{"formula": "monoclinic Sn2VSe6", "sg": "C2/m", "case": "+1% uniaxial strain parallel to [010]", "xc": "HSE06+D3(BJ)", "largest single-site spin moment (m_max) [μ_B]": 1.449}
{"formula": "scheelite gadolinium arsenate", "xc": "HSE06", "largest single-site spin moment (m_max) [μ_B]": 6.902}
{"formula": "monoclinic ZnRhCa2O6", "sg": "C2/m", "case": "at 10 gigapascals", "xc": "LAK", "largest single-site spin moment (m_max) [μ_B]": 1.448}
{"formula": "orthorhombic Cu3CaO4", "sg": "Cmmm", "case": "-1% uniaxial strain parallel to [010]", "xc": "HSE06", "remark": "doubtful", "largest single-site spin moment (m_max) [μ_B]": 0.649}
{"formula": "TiCo", "sg": "Pm-3m", "case": "-3.6% uniaxial strain along [111]", "xc": "HSE06", "remark": "doubtful", "largest single-site spin moment (m_max) [μ_B]": 1.576}
{"formula": "monoclinic C12H24MnN6O2S4", "sg": "P21/c", "xc": "r2SCAN+rVV10", "largest single-site spin moment (m_max) [μ_B]": 4.338}
{"formula": "tetragonal NiCa2O4", "sg": "I4/mmm", "case": "AFM, alternating (110) planes", "xc": "HSE06", "largest single-site spin moment (m_max) [μ_B]": 0.000}
{"formula": "trigonal GaFeRbF6", "sg": "P312", "xc": "PBEsol+SOC", "largest single-site spin moment (m_max) [μ_B]": 3.649, "maximum magnitude of the site-projected orbital moment [μ_B]": 0.010}
{"formula": "rhombohedral HoNaO2", "sg": "R-3m", "xc": "rVV10+U", "largest single-site spin moment (m_max) [μ_B]": 3.849}
{"formula": "Ba2CrNbO6", "sg": "Fm-3m", "case": "+1.6% uniaxial strain along [111]", "xc": "PBEsol", "remark": "not the ground state", "largest single-site spin moment (m_max) [μ_B]": 2.636, "magnetocrystalline anisotropy energy (positive for an easy axis) [meV/atom]": -0.003, "uniaxial magnetocrystalline anisotropy constant Ku (positive for easy axis) [MJ/m³]": -0.038, "element-resolved orbital moment for the most magnetic element [μ_B]": -0.036, "strain-induced change in total energy [meV/atom]": 2.464, "tension-positive uniaxial stress [GPa]": 4.133}
{"formula": "tetragonal MoLi2NaO4", "sg": "P-42c", "xc": "HSE06", "largest single-site spin moment (m_max) [μ_B]": 0.738, "median optical transition energy E_med [eV]": 9.039}
{"formula": "tetragonal VMg4O5", "sg": "I4/m", "case": "parallel spin configuration", "xc": "PBE0-1/3", "largest single-site spin moment (m_max) [μ_B]": 2.646}